Formula, Symmetry, Functional, Result, experiment
lithium metaniobate (LiNbO₃), Pbcm, r2SCAN shifted to the HSE06 gap, index of refraction for a-polarized light (589 nm) 2.29; real part of the refractive index for E ∥ b at 589 nm 2.26; refractive index along the c axis at 589 nm 2.31, "LiNbO3 (R3c): refractive index = 2.237 (single crystal, at 1064 nm, in the basal plane), refractive index = 2.15 (at 1500 nm, along c)"
ordered Na₀.₅Li₀.₅Br₀.₅Cl₀.₅, P6₃mc, r2SCAN+rVV10 shifted to the HSE06 gap, long-wavelength refractive index 1.62; electronic contribution to the dielectric constant 2.63; real part of the complex refractive index at 589 nm 1.64; Δn(λ → ∞) 0.008; 589 nm birefringence 0.009; Abbe number Vd 43, -